Crystal	Space group	Case	Functional	Remark	Result
cubic Ru (ruthenium)	Fm-3m	Ru vacancy at the (111) intrinsic stacking fault, vs. its position in the bulk host	r²SCAN (VASP)	not checked against measurements	site energy ΔE in a hexagonal (ABA) stacking environment, 1.1 Å from the central plane of the planar defect 0.037 eV; site energy ΔE in a cubic (ABC) stacking environment, 3.2 Å from the central plane of the planar defect -0.048 eV; site energy ΔE in a cubic (ABC) stacking environment, 5.4 Å from the central plane of the planar defect -0.088 eV; site energy ΔE in a cubic (ABC) stacking environment, 9.8 Å from the central plane of the planar defect -0.006 eV
cubic Ge (germanium)	Fd-3m	interstitial silver at an extrinsic stacking fault (ESF) on the (111) plane, charge state +1, relative to its most stable bulk site	HSE06 on r²SCAN geometries (VASP)	not checked against measurements	site energy at 0.4 Å from the fault center with 4 Ge neighbors -0.045 eV; site energy at 3.3 Å from the fault center with 6 Ge neighbors -0.230 eV
cubic Cu (copper)	Fm-3m	foreign Al atom on the (100) crystal face, referenced to substitutional Al on a mid-terrace Cu site in the topmost layer, unreconstructed stepped (9 -1 1) with 11.4 Å terraces and step edges parallel to [011], one Al every 7.6 Å along the step direction	DFT-PBEsol	not checked against measurements	E_site (solute replacing Cu at the step edge) 0.04 eV; site energy for substitution of a top-layer Cu atom at the foot of the step -0.04 eV; site energy of the solute adsorbed at the step, with a bulk reservoir for the extra copper atom 0.39 eV; site energy as a terrace adatom (extra Cu atom referenced to the bulk) 0.92 eV
cubic BAs (boron arsenide)	F-43m	Ge solute atom at an As lattice site, coherent TB on (111),, rotation twin, charge state -1, relative to the same bulk site on the lower-energy side of the polar boundary	PBEsol on rescaled r²SCAN geometries (VASP)	not checked against measurements; uncertain by about 0.005 eV from the potential step across the fault	site energy at 1.1 Å from the fault center toward the cation face (hexagonal stacking) -0.017 eV; site energy at 1.7 Å from the fault center toward the anion face (cubic stacking) 0.023 eV
GaP	F-43m	Bi on P's site at the coherent twin boundary on (111), a rotation twin, charge 0, relative to its site in the bulk	PBEsol on rescaled r²SCAN geometries (VASP)	not checked against measurements	site energy at 1.2 Å from the fault center toward the cation face (hexagonal stacking) -0.039 eV; site energy at 2.0 Å from the fault center toward the anion face (cubic stacking) -0.009 eV
Al	Fm-3m	interstitial B at the intrinsic stacking fault on (111), relative to its lowest site in the bulk	RPBE on rescaled r²SCAN geometries (VASP)	not checked against measurements	site energy at 0.0 Å from the fault center with 6 Al neighbors -0.431 eV
cubic AlP (aluminum phosphide)	F-43m	P vacancy at the (111) intrinsic stacking fault, q = +1, with respect to the same defect in the bulk on the polar fault's low-energy side	PBEsol on rescaled r²SCAN geometries (VASP)	not checked against measurements; uncertain by about 0.005 eV from the potential step across the fault	site energy E_site in hexagonal (ABA) stacking at a distance of 0.4 Å from the central plane of the fault in the anion-face direction 0.026 eV; site energy at 2.8 Å from the fault center toward the cation face (hexagonal stacking) 0.024 eV; segregation energy in a cubic-stacked layer 5.9 Å from the fault centre towards the cation face 0.018 eV
hexagonal SiC (silicon carbide)	P63mc	germanium substituting for silicon at a (0001) quadruple Shockley-type stacking fault, (4,4) in Zhdanov notation,, polytype 4H, Zhdanov indices listed towards the silicon face, defect charge 0, with respect to its h site in the unfaulted crystal	HSE06 on r²SCAN geometries (VASP)	not checked against measurements	site energy E_site in hexagonal (ABA) stacking at a distance of 0.9 Å from the central plane of the fault in the anion-face direction 0.000 eV; segregation energy in a cubic-stacked layer 1.6 Å from the fault centre towards the cation face 0.030 eV
cubic InP (indium phosphide)	F-43m	P vacancy at the (111) intrinsic stacking fault, q = +1, with respect to the same defect in the bulk on the polar fault's low-energy side	PBEsol on rescaled r²SCAN geometries (VASP)	not checked against measurements; the reference site may not be converged; a lower structure may be missing; uncertain by about 0.005 eV from the potential step across the fault	site energy E_site in hexagonal (ABA) stacking at a distance of 0.4 Å from the central plane of the fault in the anion-face direction -0.056 eV; site energy at 3.0 Å from the fault center toward the cation face (hexagonal stacking) -0.039 eV
cubic Au (gold)	Fm-3m	As substituting for Au at an intrinsic stacking fault (ISF) on (111), vs. its position in the bulk host	PBEsol on rescaled r²SCAN geometries (VASP)	not checked against measurements	site energy ΔE in a hexagonal (ABA) stacking environment, 1.2 Å from the central plane of the planar defect -0.089 eV; site energy ΔE in a cubic (ABC) stacking environment, 3.6 Å from the central plane of the planar defect -0.049 eV
Ag	Fm-3m	interstitial C at the intrinsic stacking fault on (111), relative to its lowest site in the bulk	RPBE on rescaled r²SCAN geometries (VASP)	not checked against measurements	site energy at 0.0 Å from the fault center with 6 Ag neighbors -0.139 eV
cubic InAs (indium arsenide)	F-43m	N substituting for As at an intrinsic stacking fault (ISF) on (111), 0 charge state, referenced to the corresponding site in the bulk	r²SCAN (VASP)	not checked against measurements	site energy E_site in hexagonal (ABA) stacking at a distance of 0.4 Å from the central plane of the fault in the anion-face direction 0.003 eV; site energy at 3.1 Å from the fault center toward the cation face (hexagonal stacking) -0.001 eV; site energy at 4.0 Å from the fault center toward the anion face (cubic stacking) 0.005 eV; site energy at 11.1 Å from the fault center toward the anion face (cubic stacking) 0.001 eV